First-principles data

## In3B2P2As3 (R3m)
r2SCAN results
remark: without LO-TO splitting
maximum zone-center phonon frequency (no LO-TO splitting): 698 cm⁻¹